We ran harmonic transition-state theory on r2SCAN+rVV10//rev-vdW-DF2 on the reaction RuO(cymene)* → RuO* + cymene* on Ru(0001) (cymene: p-cymene) (remark: the same calculation in rev-vdW-DF2 missed its lab check on barriers; only an estimate, as no saddle converged) and found that its log10 of the forward rate coefficient in s⁻¹ at 200 °C is -1.7, its log10 of the forward rate coefficient in s⁻¹ at 300 °C is 1.0, its log10 of the forward rate coefficient in s⁻¹ at 400 °C is 2.8 and its common logarithm of the rate constant of the back reaction in s⁻¹ per site, at 300 °C and unit coverages is -3.1.